Calculated properties

| crystal | symmetry | system | functional | remark | result |
|---|---|---|---|---|---|
| amorphous Ga-Zn oxide (Ga:Zn = 2:1) | - | O atom (bonded to 3 Ga; 2.85 Å from the defect) at an O vacancy holding two H (charge 0; as two H on metals; the missing O was bonded to 3 Ga; nearest metals Ga at 1.9 Å, Ga at 2.0 Å, Ga at 2.4 Å, Ga at 3.3 Å and Ga at 3.4 Å) | HSE06 on r²SCAN geometries | such values missed their lab check; a learned potential made the glass | quadrupole coupling C_Q of ¹⁷O 6.21 MHz |
| gas-phase reaction GeMe4 → GeMe3 + Me | - | - | ωB97M(2)//PBE0-D3(BJ) | - | bond dissociation enthalpy at 298 K 344.4 kJ/mol |
| amorphous InGaZnO4 | - | O atom (bonded to 1 Ga and 2 Zn; to 1 Ga and 3 Zn without the defect; 2.48 Å from the defect) at an O vacancy (charge +2; the missing O was bonded to 1 In, 2 Ga and 1 Zn; nearest metals In at 2.3 Å, Zn at 2.3 Å, Ga at 2.4 Å, Ga at 2.7 Å and Ga at 2.9 Å) | r²SCAN | not checked against measurements; a learned potential made the glass; includes a lasting rearrangement of the glass; without the cell's charged background, about 0.2 eV higher per unit of positive charge; with the core hole its sign may differ | initial-state O 1s binding-energy shift (relative to its element's mean in the defect-free film) 0.02 eV; initial-state O 1s binding-energy shift (relative to the same atom without the defect) 0.06 eV |
| Zn-Nb co-doped wurtzite GaN with 33.3% Zn and 16.7% Nb on the cation sites | - | stress-free, one quasi-random Ga24Zn16Nb8N48 cell | r²SCAN+rVV10 | - | mean Born effective charge of N (perpendicular to c) -2.74 e; mean Born effective charge of N (along c) -2.94 e |
| gas-phase ion-pair formation e⁻ + Ga(allyl)Me → GaMe⁺ + allyl⁻ + e⁻ | - | - | PBE0-D3(BJ)//ωB97X-D3(BJ) | not checked against measurements | thermochemical threshold energy at 0 K 8.14 eV |
| rutile TiO2 with 2 Ga for Ti and 1 O vacancy in 16 formula units | - | lowest arrangement found, stress-free, space group Cm, the ideal rutile cell's axes a ≤ b | PBEsol on r²SCAN+rVV10 geometries | not checked against measurements | mean Born effective charge of Ti along a 5.65 e; mean Born effective charge of Ti along b 5.65 e; mean Born effective charge of Ti along c 7.23 e; mean Born effective charge of Ga along a 4.11 e; mean Born effective charge of Ga along b 4.11 e; mean Born effective charge of Ga along c 3.47 e |
| gallium nitride (GaN) | - | Ag substitutional on Ga (AgGa), net spin 3 μB at charge +1 and 2 μB at charge 0 | HSE | such barriers missed their lab check, and real ones can be far lower | classical capture barrier from the configuration-coordinate curves (hole capture at charge 0) 0.08 eV; Marcus capture barrier (hole capture at charge 0) 0.06 eV |
| an isolated pair of neutral Y and Bi atoms | - | lowest electronic state found, relative to the separate atoms | scalar-relativistic ωB97M-V | not checked against measurements; lacks spin-orbit coupling, which matters here | interaction energy (1.1 Å apart) 198.0 eV; interaction energy (1.2 Å apart) 134.2 eV; interaction energy (1.3 Å apart) 92.34 eV; interaction energy (1.4 Å apart) 63.87 eV; interaction energy (1.5 Å apart) 44.10 eV; interaction energy (1.6 Å apart) 30.20 eV |
| hexagonal gallium arsenide (GaAs) | P6_3mc | γ-line for a rigid shift of 1/3[-1-123] on the (11-22) plane, between atomic planes 1.28 Å apart | PBEsol on r²SCAN geometries | not checked against measurements | unstable stacking fault energy (relaxed only along the normal) 1711 mJ/m² |
| amorphous In-Ga-Zn-O (In:Ga:Zn = 3:1:1) | - | O atom (bonded to 2 In and 1 Ga; 3.98 Å from the defect) at interstitial H (charge -1; as H on metal; nearest metals Zn at 1.7 Å, In at 1.9 Å, In at 3.0 Å, In at 3.3 Å and Ga at 3.4 Å) | r²SCAN | not checked against measurements; a learned potential made the glass; usually not the lowest form at this charge; without the cell's charged background, about 0.2 eV higher per unit of positive charge; with the core hole its sign may differ | initial-state O 1s binding-energy shift (relative to its element's mean in the defect-free film) -0.41 eV; initial-state O 1s binding-energy shift (relative to the same atom without the defect) 0.04 eV |
| the aqueous cleavage of the Ge-F bond of [GeF5-F]²⁻ by water | - | 3 further explicit waters, in pure water, dissociative path | ωB97M-V/C-PCM//B3LYP-D4 | this method missed its lab check; the change with temperature is unreliable; continuum solvation is poor at so high a charge | log10 of the Eyring rate per bond in s⁻¹ (80 °C, in pure water) -3.1; log10 of the Eyring rate per bond in s⁻¹ (160 °C, in pure water) -1.5 |
| splitting of chemisorbed CH2C(CH)N into adsorbed CH2CCH and a nitrogen adatom on Al-terminated θ-CuAl2(001) | - | - | harmonic transition-state theory on r²SCAN+rVV10//rev-vdW-DF2 | the same calculation in rev-vdW-DF2 missed its lab check on barriers; the surface itself rearranges | log10 of the forward rate constant in s⁻¹ (200 °C) -1.6; log10 of the forward rate constant in s⁻¹ (300 °C) 1.1; log10 of the forward rate constant in s⁻¹ (400 °C) 3.0 |
| bare Si(100), with buckled dimers (p(2×2)) | - | surface Si atom (bonded to 3 Si, and to C of the adsorbate; 0.2 Å below the adsorbate-free surface's top heavy atom) beside reacted AlMe2Cl (split into CH3AlCl (on Si) and CH3 (on Si)), coverage 0.85 per nm² | r²SCAN ΔSCF on r²SCAN+rVV10 geometries | its lab check passed, but had no case like this; other products may be lower | core-level Si 2p3/2 binding energy (from the vacuum level of the adsorbate-free surface, calibrated to one measured line) 104.45 eV; core-level Si 2p3/2 binding-energy shift (relative to the substrate's own line) 0.20 eV; initial-state part of the Si 2p3/2 shift (relative to the substrate's own line) -0.01 eV; final-state (screening) part of the Si 2p3/2 shift (relative to the substrate's own line) 0.21 eV |
| gas-phase dissociation ZnEt(NHMe) → Zn(NHMe) + C2H5 | - | - | B2GP-PLYP-D3(BJ)//ωB97X-D3(BJ) | not checked against measurements | bond dissociation energy at 0 K 2.91 eV |
| reactant complex of the gas-phase protolysis Rh(cod)Cp + HCOOH → Rh(HCOO)(cod) + CpH | - | singlet; cod: 1,5-cyclooctadiene | PW6B95-D3(BJ)//ωB97X-D3(BJ) | not checked against measurements | enthalpy at 298 K relative to the separated reactants -32.4 kJ/mol |
| V_O near the a-HfO2/1L-MoS2 interface | - | 3.1 Å into the amorphous HfO2 from interface 1, at a site bonded to 3 Hf | TASK | one site in one model; shallow levels aren't counted; a lower structure may be missing | stable charge across the gap of monolayer MoS2 2 e |
| non-crystalline Ga-Zn oxide of metal composition Ga:Zn = 1:2 | - | O atom (bonded to 1 Ga and 3 Zn; 2.58 Å from the defect) at an O vacancy holding one H (charge -1; as H on metal; the missing O was bonded to 4 Zn; nearest metals Zn at 1.6 Å, Zn at 1.8 Å, Zn at 1.9 Å, Zn at 2.1 Å and Zn at 2.9 Å) | r²SCAN | such values missed their lab check; a learned potential made the glass; it may ionize in a larger cell; metals trap two of the electrons, and in HSE06 such forms are almost never as stable as charge +1 | quadrupole coupling C_Q of ¹⁷O -3.30 MHz; field-gradient asymmetry η 0.56 |
| a free-standing (10-10) film of 8 cation layers cut from wurtzite (P63mc) AlN | - | bare | r²SCAN+rVV10 | not checked against measurements | mean cation Bader charge in cation layer 1 (counted from the surface, mean of both faces) 2.38 e; mean cation Bader charge in cation layer 2 (counted from the surface, mean of both faces) 2.41 e; mean cation Bader charge in cation layer 3 (counted from the surface, mean of both faces) 2.42 e; mean cation Bader charge in cation layer 4 (counted from the surface, mean of both faces) 2.42 e |
| gas-phase reaction ZrCp2Cl2 → ZrCp2Cl + Cl | - | - | a collision-limit estimate on ωB97M-V//PBE0-D3(BJ) | not checked against measurements | log10 of an upper bound on the high-pressure rate constant in s⁻¹ (200 °C) -29.6; log10 of an upper bound on the high-pressure rate constant in s⁻¹ (300 °C) -21.4; log10 of an upper bound on the high-pressure rate constant in s⁻¹ (400 °C) -15.7 |
| gas-phase reaction SnMe(OMe)3 → SnMe(OMe)2 + OMe | - | - | CCSD(T)//PBE0-D3(BJ) | not checked against measurements | bond dissociation enthalpy at 298 K 334.4 kJ/mol |
| reaction Ru(cymene)* + O* → Ru* + cyclo[C(CH(CH3)2)CHCHC(CH3)(O)CHCH]* on Ru(10-15) | - | cymene: p-cymene | rev-vdW-DF2 | this method missed its lab check; only an estimate, as no saddle converged | activation barrier from the separately adsorbed reactants 2.99 eV |
| substitutional N on the O site in amorphous In-Zn-O (In:Zn = 1:3) | - | at an O site originally bonded to Zn at 1.96 Å, Zn at 1.96 Å, Zn at 1.99 Å, In at 2.18 Å, Fermi level at the conduction band minimum, against ½N2 and ½O2 | r²SCAN | a learned potential made the glass; not checked against measurements, and a related check on crystals missed; a single hole may be bound too weakly; one site in one model; may include the glass's own relaxation | formation energy (charge 0) 4.66 eV |
| splitting of chemisorbed SiBrCH3 into adsorbed SiCH3 and a bromine adatom on Si-terminated NbSi2(10-12) | - | - | rev-vdW-DF2 | this method missed its lab check; the saddle has no imaginary mode on a rigid slab; the surface itself rearranges | activation barrier from the adsorbed reactant 0.01 eV |
| beta-silicon nitride | - | Y substitutional on Si (YSi), net spin 1 μB at charge -2 and 0 μB at charge -3, in a metastable form at charge -2 | r²SCAN + one-dimensional multiphonon theory with HSE06 coupling | one charge is never the lowest (negative U); the repulsion is overstated; such values missed their lab check badly, and real capture can be far faster | direct multiphonon capture cross-section at 300 K (electron capture at charge -2) 1.1e-23 cm² |
| gas-phase reaction Ir(EtCp)(CO)2 → Ir(EtCp)(CO) + CO | - | - | ωB97M-V//PBE0-D3(BJ) | not checked against measurements; a ground state's spin is unsure | reaction enthalpy at 298 K 271.1 kJ/mol |
| TiN(001)/monoclinic HfO2(010)/TiN(001) capacitor with excess oxygen (3.7 atoms/nm²) | - | Ti atom (bonded to 5 N at 2.00 to 2.19 Å and 1 F at 2.21 Å; bonded to the added F; in the electrode's outer plane) at F on O's site (2.0 Å into the monoclinic HfO2(010) from the electrode's outer plane) in a stack | PBEsol ΔSCF on r²SCAN geometries | atoms' shifts narrowly missed their lab check; one small model of the interface | core-level Ti 2p binding-energy shift (relative to the same atom without the defect) -0.35 eV; initial-state part of the Ti 2p shift (relative to the same atom without the defect) -0.40 eV; final-state (screening) part of the Ti 2p shift (relative to the same atom without the defect) 0.05 eV |
| InF3(01-12) | - | top In atom (originally bonded to 6 F) carrying 3 Me2amd (the surface has 3 F fewer; Me2amd = N,N'-dimethylacetamidinate), 1.17 nm² cell | r²SCAN+rVV10 | a state may be metastable; crowded by its periodic images | Bader charge of the In atom 1.91 e; total Bader charge of the ligands -1.36 e; outward displacement of the In atom 1.94 Å; length of the In atom's shortest bond to the surface 2.12 Å; number of the In atom's remaining bonds to the surface 2 |
| orthorhombic titanium monosilicide (TiSi) | Pnma | Ti monovacancy (VTi) | r²SCAN | this method missed its lab check on diffusion in compounds | migration barrier (along a) 3.53 eV; activation energy of diffusion, formation plus migration (along a, stoichiometric crystal at 300 °C) 5.84 eV; migration barrier (along b) 3.05 eV; activation energy of diffusion, formation plus migration (along b, stoichiometric crystal at 300 °C) 5.37 eV; migration barrier (along c) 3.53 eV; activation energy of diffusion, formation plus migration (along c, stoichiometric crystal at 300 °C) 5.84 eV |
| amorphous In-Ga-Zn-O (In:Ga:Zn = 2:1:1) | - | Ga atom (bonded to 5 O at 1.84 to 2.23 Å), defect-free, quenched sample 1 | r²SCAN with semicore states | such values missed their lab check; a learned potential made the glass; the sign means little, as η is near 1 | quadrupole coupling C_Q of ⁷¹Ga -27.7 MHz |
| free pair of neutral oxygen and osmium atoms | - | lowest electronic state found, head-on collision, by centre-of-mass energy | scalar-relativistic Hartree-Fock | not checked against measurements; lacks spin-orbit coupling, which matters here | distance of closest approach (at 1 eV) 1.444 Å; distance of closest approach (at 3 eV) 1.387 Å; distance of closest approach (at 10 eV) 1.238 Å; distance of closest approach (at 30 eV) 1.075 Å; distance of closest approach (at 100 eV) 0.869 Å |
| gas-phase oxidative addition Ru(dmbd)(CO)2 + SiH4 → RuH(SiH3)(dmbd)(CO)2 | - | dmbd: 2,3-dimethylbutadiene | r²SCAN-D4//ωB97X-D3(BJ) | the same calculation in ωB97M-V missed its lab check on transition metals' reaction enthalpies; the bond is only partly broken in the product | reaction enthalpy at 298 K -106.3 kJ/mol |
| reaction RuO(OH)(g) + e⁻ → RuO(g) + OH⁻(g) | - | - | CCSD(T)//ωB97X-D3(BJ) | not checked against measurements; some of this molecule's thresholds have a large triples correction; a ground state's spin is unsure | thermochemical threshold energy at 0 K 2.19 eV |